Calculated properties

the gas-phase reaction Ti(tBu)(OMe)3 → Ti(OMe)3 + tBu
functional: a collision-limit estimate on ωB97M(2)//PBE0-D3(BJ)
remark: not checked against measurements
upper limit of log10 k∞ (k∞ in s⁻¹) at 200 °C: -2.4
upper limit of log10 k∞ (k∞ in s⁻¹) at 300 °C: 1.7
upper limit of log10 k∞ (k∞ in s⁻¹) at 400 °C: 4.5

gas-phase reaction LaCp2(OH) → LaCp2 + OH
functional: a collision-limit estimate on PBE0-D3(BJ)
remark: not checked against measurements
upper limit of log10 k∞ (k∞ in s⁻¹) at 200 °C: -37.6
upper limit of log10 k∞ (k∞ in s⁻¹) at 300 °C: -28.0
upper limit of log10 k∞ (k∞ in s⁻¹) at 400 °C: -21.2

gas-phase reaction BF3(py) → BF3 + pyridine, py: pyridine
functional: a collision-limit estimate on ωB97M-V//PBE0-D3(BJ)
remark: not checked against measurements
upper limit of log10 k∞ (k∞ in s⁻¹) at 200 °C: 7.2
upper limit of log10 k∞ (k∞ in s⁻¹) at 300 °C: 9.1
upper limit of log10 k∞ (k∞ in s⁻¹) at 400 °C: 10.4

the gas-phase reaction Ga(CF3)Cl2 → GaCl2 + CF3
functional: a collision-limit estimate on CCSD(T)//PBE0-D3(BJ)
remark: not checked against measurements
upper limit of log10 k∞ (k∞ in s⁻¹) at 200 °C: -12.3
upper limit of log10 k∞ (k∞ in s⁻¹) at 300 °C: -6.9
upper limit of log10 k∞ (k∞ in s⁻¹) at 400 °C: -3.0

the gas-phase reaction Cr(CO)5(PF3) → Cr(CO)4(PF3) + CO
functional: a collision-limit estimate on PBE0-D3(BJ)
remark: not checked against measurements
upper limit of log10 k∞ (k∞ in s⁻¹) at 200 °C: -2.5
upper limit of log10 k∞ (k∞ in s⁻¹) at 300 °C: 1.2
upper limit of log10 k∞ (k∞ in s⁻¹) at 400 °C: 3.8

gas-phase reaction Pt(PF3)3 → Pt(PF3)2 + PF3
functional: a collision-limit estimate on PBE0-D3(BJ)
remark: not checked against measurements
upper limit of log10 k∞ (k∞ in s⁻¹) at 200 °C: 3.8
upper limit of log10 k∞ (k∞ in s⁻¹) at 300 °C: 6.5
upper limit of log10 k∞ (k∞ in s⁻¹) at 400 °C: 8.4

gas-phase reaction Ti(CF3)(OMe)3 → Ti(OMe)3 + CF3
functional: a collision-limit estimate on CCSD(T)//PBE0-D3(BJ)
remark: not checked against measurements
upper limit of log10 k∞ (k∞ in s⁻¹) at 200 °C: -9.0
upper limit of log10 k∞ (k∞ in s⁻¹) at 300 °C: -3.9
upper limit of log10 k∞ (k∞ in s⁻¹) at 400 °C: -0.4

gas-phase reaction RuH2(PF3)4 → RuH(PF3)4 + H
functional: a collision-limit estimate on ωB97M-V//PBE0-D3(BJ)
remark: not checked against measurements
upper limit of log10 k∞ (k∞ in s⁻¹) at 200 °C: -18.6
upper limit of log10 k∞ (k∞ in s⁻¹) at 300 °C: -12.4
upper limit of log10 k∞ (k∞ in s⁻¹) at 400 °C: -8.0

gas-phase reaction MgCp(OtBu) → MgCp + OtBu
functional: a collision-limit estimate on PBE0-D3(BJ)
remark: not checked against measurements
upper limit of log10 k∞ (k∞ in s⁻¹) at 200 °C: -23.7
upper limit of log10 k∞ (k∞ in s⁻¹) at 300 °C: -16.4
upper limit of log10 k∞ (k∞ in s⁻¹) at 400 °C: -11.2

gas-phase reaction CuCp(NH3) → CuCp + NH3
functional: a collision-limit estimate on CCSD(T)//PBE0-D3(BJ)
remark: not checked against measurements
upper limit of log10 k∞ (k∞ in s⁻¹) at 200 °C: -0.9
upper limit of log10 k∞ (k∞ in s⁻¹) at 300 °C: 2.2
upper limit of log10 k∞ (k∞ in s⁻¹) at 400 °C: 4.3

gas-phase reaction Sn(C5Me5)2 → Sn(C5Me5) + C5Me5
functional: a collision-limit estimate on ωB97M(2)//PBE0-D3(BJ)
remark: not checked against measurements
upper limit of log10 k∞ (k∞ in s⁻¹) at 200 °C: -8.2
upper limit of log10 k∞ (k∞ in s⁻¹) at 300 °C: -3.3
upper limit of log10 k∞ (k∞ in s⁻¹) at 400 °C: 0.2

gas-phase reaction Sc(SiH3)Cl2 → ScCl2 + SiH3
functional: a collision-limit estimate on PBE0-D3(BJ)
remark: not checked against measurements
upper limit of log10 k∞ (k∞ in s⁻¹) at 400 °C: 0.0

gas-phase reaction Cr(CO)5(PH3) → Cr(CO)5 + PH3
functional: a collision-limit estimate on ωB97M(2)//PBE0-D3(BJ)
remark: not checked against measurements
upper limit of log10 k∞ (k∞ in s⁻¹) at 200 °C: -1.0
upper limit of log10 k∞ (k∞ in s⁻¹) at 300 °C: 2.3
upper limit of log10 k∞ (k∞ in s⁻¹) at 400 °C: 4.6

the gas-phase reaction NiCl2(AsH3) → NiCl2 + AsH3
functional: a collision-limit estimate on CCSD(T)//PBE0-D3(BJ)
remark: not checked against measurements; the program warned about an electronic state
upper limit of log10 k∞ (k∞ in s⁻¹) at 200 °C: 9.2
upper limit of log10 k∞ (k∞ in s⁻¹) at 300 °C: 10.3
upper limit of log10 k∞ (k∞ in s⁻¹) at 400 °C: 11.1

gas-phase reaction Ti(OMe)3(SMe) → Ti(OMe)3 + SMe
functional: a collision-limit estimate on ωB97M-V//PBE0-D3(BJ)
remark: not checked against measurements
upper limit of log10 k∞ (k∞ in s⁻¹) at 200 °C: -10.1
upper limit of log10 k∞ (k∞ in s⁻¹) at 300 °C: -5.0
upper limit of log10 k∞ (k∞ in s⁻¹) at 400 °C: -1.4

the gas-phase reaction Hf(NMe2)3(Me-amd) → Hf(NMe2)3 + Me-amd, Me-amd: N,N'-dimethylacetamidinato
functional: a collision-limit estimate on CCSD(T)//PBE0-D3(BJ)
remark: not checked against measurements; the program warned about an electronic state
upper limit of log10 k∞ (k∞ in s⁻¹) at 200 °C: -32.8
upper limit of log10 k∞ (k∞ in s⁻¹) at 300 °C: -23.6
upper limit of log10 k∞ (k∞ in s⁻¹) at 400 °C: -17.1

gas-phase reaction Cr(CO)5(NH3) → Cr(CO)5 + NH3
functional: a collision-limit estimate on PBE0-D3(BJ)
remark: not checked against measurements
upper limit of log10 k∞ (k∞ in s⁻¹) at 200 °C: 4.0
upper limit of log10 k∞ (k∞ in s⁻¹) at 300 °C: 6.3
upper limit of log10 k∞ (k∞ in s⁻¹) at 400 °C: 7.9

gas-phase reaction CuCp → Cu + Cp
functional: a collision-limit estimate on CCSD(T)//PBE0-D3(BJ)
remark: not checked against measurements; the program warned about an electronic state
upper limit of log10 k∞ (k∞ in s⁻¹) at 200 °C: -11.1
upper limit of log10 k∞ (k∞ in s⁻¹) at 300 °C: -6.2
upper limit of log10 k∞ (k∞ in s⁻¹) at 400 °C: -2.7

gas-phase reaction Co(CO)3(NO) → Co(CO)3 + NO
functional: a collision-limit estimate on CCSD(T)//PBE0-D3(BJ)
remark: not checked against measurements; a large T1 diagnostic; the program warned about an electronic state
upper limit of log10 k∞ (k∞ in s⁻¹) at 200 °C: -8.3
upper limit of log10 k∞ (k∞ in s⁻¹) at 300 °C: -3.5
upper limit of log10 k∞ (k∞ in s⁻¹) at 400 °C: -0.2

gas-phase reaction [InCl2(OAc)]2 → 2 InCl2(OAc)
functional: a collision-limit estimate on PBE0-D3(BJ)
remark: not checked against measurements
upper limit of log10 k∞ (k∞ in s⁻¹) at 200 °C: 7.8
upper limit of log10 k∞ (k∞ in s⁻¹) at 300 °C: 9.7
upper limit of log10 k∞ (k∞ in s⁻¹) at 400 °C: 11.0

the gas-phase reaction Ti(SiH3)(OMe)3 → Ti(OMe)3 + SiH3
functional: a collision-limit estimate on CCSD(T)//PBE0-D3(BJ)
remark: not checked against measurements
upper limit of log10 k∞ (k∞ in s⁻¹) at 200 °C: -4.0
upper limit of log10 k∞ (k∞ in s⁻¹) at 300 °C: 0.0
upper limit of log10 k∞ (k∞ in s⁻¹) at 400 °C: 2.8

gas-phase reaction TiPhCl3 → TiCl3 + Ph
functional: a collision-limit estimate on r²SCAN-D4//PBE0-D3(BJ)
remark: not checked against measurements
upper limit of log10 k∞ (k∞ in s⁻¹) at 400 °C: -1.2

gas-phase reaction MoCl4(NMe2) → MoCl4 + NMe2
functional: a collision-limit estimate on ωB97M(2)//PBE0-D3(BJ)
remark: not checked against measurements
upper limit of log10 k∞ (k∞ in s⁻¹) at 200 °C: -2.5
upper limit of log10 k∞ (k∞ in s⁻¹) at 300 °C: 1.2

the gas-phase reaction Zr(NH2)(OMe)3 → Zr(NH2)(OMe)2 + OMe
functional: a collision-limit estimate on CCSD(T)//PBE0-D3(BJ)
remark: not checked against measurements
upper limit of log10 k∞ (k∞ in s⁻¹) at 200 °C: -33.5
upper limit of log10 k∞ (k∞ in s⁻¹) at 300 °C: -24.4
upper limit of log10 k∞ (k∞ in s⁻¹) at 400 °C: -17.9